O penetration into CoSi(100) (Co/Si termination) (O coverage 10.3 nm⁻² (8 per cell), least strongly bound atom, lowest-energy adsorption site → lowest-energy subsurface site (depth ≤ 2.15 Å), others stay on the surface) was studied in r2SCAN+rVV10 on rescaled rev-vdW-DF2 geometries (remark: not checked against measurements; the slab may have a lower magnetic state; metastable, as a structure with a displaced host atom lies lower; the highest saddle may be that of a move along the surface; the saddle leads to a state with another adatom moved), where its overall barrier (without zero-point energy) equals 1.65 eV.
The (11 1̄ 1) facet of nickel (Ni) (Fm3̄m) (off-cut from (100), not reconstructed) was studied in LDA on rescaled PBEsol geometries (remark: not checked against measurements), where its work function equals 5.25 eV.
H atom transfer from adsorbed CH₃ to the Si-terminated Mo₅Si₃(110) surface, leaving CH₂* was studied in RPBE//rev-vdW-DF2 (remark: not checked against measurements), where its reaction energy (each species adsorbed separately) equals -0.09 eV.
a wurtzite-type Al₀.₆₇Sc₀.₃₃N(0001) capacitor with Ti-terminated TiN(111) electrodes at zero bias (8 cation planes thick, ordered alloy with zigzag chains of the rarer cation, rock-salt TiN strained to fit the film, abrupt single-domain model, with Hf in place of all the outermost cations at its top interface, polarized toward the top interface, planes counted from the interface that the polarization points away from) was studied in r2SCAN+rVV10 (remark: not checked against measurements; the electrode is strained by up to 5.6%), where its mean cation Bader charge in cation plane 7 equals 2.02 e and its mean cation Bader charge in cation plane 8 equals 1.34 e.
A Zn atom (with a share of the trapped electrons; neighbours O at 1.97, 2.09 and 2.22 Å; nearest metal Zn at 2.39 Å; 3.76 Å from the defect) at interstitial H (charge -1; as a hydroxyl; nearest metals Ga at 2.4 Å, Zn at 2.5 Å, Zn at 3.1 Å, Ga at 3.1 Å and Zn at 3.2 Å) in amorphous gallium-zinc oxide (2:1 Ga:Zn) was studied in HSE06 on r2SCAN geometries (remark: such values missed their lab check; a learned potential made the glass; it may ionize in a larger cell; metals trap two of the electrons), where its quadrupole coupling C_Q of ⁶⁷Zn equals 22.6 MHz and its field-gradient asymmetry η equals 0.79.
Within rev-vdW-DF2//r2SCAN+rVV10, the removal of one surface atom as GeBr2(g) on germanium (111), monolayer hydrogen-terminated (one H per top Ge atom), after 7.2 H per nm² are replaced by bromine (1.25 nm² surface cell) (remark: not checked against measurements; an upper bound) is found to have a removal energy (at the easiest site found, with any ligands taken from the surface) of 2.63 eV.
Within r2SCAN+rVV10, an interfacial Si dangling bond (O₂Si back-bonds) at the Si(111)/SiO₂ interface (1.4 Å into the amorphous SiO2 from interface 1, total charge 0, reaction: Si• + HCl → Si-Cl + H) (remark: one path at one site in one model; the released atom ends up bonded, not free; the start was held apart, and is no minimum; more than one step, with one saddle converged; the path dips below its start; not checked against measurements) is found to have a forward barrier of 0.15 eV.
The recoil ejection of H from the surface of initially bare Si(100), with buckled dimers (p(2×2)), then modified (added H: 5.1 per nm²) (kick along the outward normal to the H atom, which has 1 H-Si bond to the surface and is outermost, 1.18 nm² cell at 0 K, one trajectory after a recoil of 3.707 eV) was studied in r2SCAN molecular dynamics, where its rise of the H (at 2.13 fs) equals 0.53 Å, its rise of the H (at 4.93 fs) equals 1.05 Å, its rise of the H (at 9.1 fs) equals 1.56 Å and its rise of the H (at 15.05 fs) equals 2.05 Å.
A Hf atom occupying an In lattice site complexed with an In vacancy defect in bixbyite diindium trioxide (charge -1, spin 1/2, on the In site with 6 O at a mean 2.18 Å and the In site with 6 O at a mean 2.19 Å, about C1 symmetry, nucleus: O with 4 In at 2.16 to 2.22 Å, 2.66 Å from the atom with the most spin) was studied in DD-PBE0 on HSE06 geometries (remark: this charge is never the stable one), where its isotropic ¹⁷O hyperfine coupling a equals -6.09 MHz, its axial ¹⁷O hyperfine coupling b (A∥ = a + 2b) equals -10.5 MHz and its net spin on the atom (in its Voronoi cell) equals 0.057 electrons.
Within ωB97M-V/C-PCM//B3LYP-D4, the wet-etch step in which H₃PO₄ and H₃O⁺ in water jointly break the Si-O bond of the SiO₂ cluster model Si(OSiH₃)₃-OSiH₃ (associative reaction path, 1 M etchant as a preformed complex, 3 added explicit waters) (remark: this method missed its lab check) is found to have a Gibbs energy of the reactant complex relative to the separated reactants (25 °C) of 50.0 kJ/mol, a Gibbs energy of the first transition state relative to the separated reactants (Si-O forms and 2 H transfers, 25 °C) of 84.2 kJ/mol, a Gibbs energy of the intermediate relative to the separated reactants (adduct, 25 °C) of 68.8 kJ/mol, a Gibbs energy of the second transition state relative to the separated reactants (Si-O breaks, 25 °C) of 92.4 kJ/mol and a Gibbs energy of the product complex relative to the separated reactants (25 °C) of 54.4 kJ/mol.
Al on Ge's site next to Ga on Ge's site in rutile GeO2 (P42/mnm) (charge 0, spin 1, about Cs symmetry, nucleus: O with 2 Ge at 1.85 to 1.89 Å and 1 Al at 1.89 Å, 2.68 Å from the atom with the most spin, mean of 2 alike) was studied in DD-PBE0 on HSE06 geometries, where its isotropic ¹⁷O hyperfine coupling a equals -1.83 MHz, its axial ¹⁷O hyperfine coupling b (A∥ = a + 2b) equals -2.53 MHz, its quadrupole coupling eQVzz/h of ¹⁷O equals 6.04 MHz and its net spin on the atom (in its Voronoi cell) equals 0.034 electrons.
Within harmonic transition-state theory on RPBE//rev-vdW-DF2, the reaction HfHCp(NH)Cl* → HfCp(NH)Cl* + H* on Hf/N-terminated HfN(100) is found to have a log10 of the forward rate constant in s⁻¹ (200 °C) of 4.7, a log10 of the forward rate constant in s⁻¹ (300 °C) of 6.2, a log10 of the forward rate constant in s⁻¹ (400 °C) of 7.2 and a log10 of the backward rate constant in s⁻¹ (300 °C, per site at unit coverages) of 9.6.
Within DD-r2SCAN, an Al atom occupying a Si lattice site complexed with a Zr atom occupying a Si lattice site in alpha-quartz silicon(IV) oxide (total magnetic moment 2 μB for q = +1 and 1 μB for q = 0, metastable configuration at q = 0) (remark: it has rearranged away from the named sites; the same atoms are lower as another defect; such values missed their lab check) is found to have a relaxation energy (charge +1, from the geometry of charge 0) of 1.76 eV and a relaxation energy (charge 0, from the geometry of charge +1) of 2.69 eV.
The reaction Si-Si + CH3OH → Si-OCH3 + H-Si of one molecule with one Si-Si bond in hydrogenated amorphous silicon, with 10% H (modelled as H12Si108) (at one 2.45 Å bond picked for a low transition state, with the attacked Si bonded to 1 H and 3 Si, and the leaving Si to 4 Si at angles of 109°, 119° and 122° to the bond) was studied in r2SCAN on r2SCAN+rVV10 geometries (remark: not checked against measurements; a learned potential made the glass; some cells of the glass have a lower form), where its energy of the molecule beside the bond before it reacts (relative to the free gas and the empty glass) equals -0.16 eV.
An interstitial Mo atom in ZB gallium monoarsenide (spin-polarized, total moment 2 μB at charge state +2 and 1 μB at charge state +1) was studied in DFT (r2SCAN) (remark: such values missed their lab check), where its relaxation energy (charge +2, from the geometry of charge +1) equals 0.14 eV, its Huang Rhys factor (charge +2, from the geometry of charge +1) equals 11, its effective phonon energy (charge +2, along the +2/+1 configuration coordinate) equals 12 meV, its relaxation energy (charge +1, from the geometry of charge +2) equals 0.15 eV, its Huang Rhys factor (charge +1, from the geometry of charge +2) equals 10 and its effective phonon energy (charge +1, along the +2/+1 configuration coordinate) equals 14 meV.
Within transition-state theory on RPBE with r2SCAN+rVV10's prefactor, a single Ti adatom at an A step (with a square microfacet) of Cu(111) (remark: the same calculation in r2SCAN+rVV10 missed its lab check on barriers; the adatom is metastable, as it's lower once it enters or rearranges the surface) is found to have a rate per path of hopping along the step's foot (25 °C) of 6.6e+08 s⁻¹, a rate per path of hopping along the step's foot (100 °C) of 3.1e+09 s⁻¹, a rate per path of hopping along the step's foot (250 °C) of 1.8e+10 s⁻¹ and a rate per path of hopping along the step's foot (400 °C) of 4.7e+10 s⁻¹.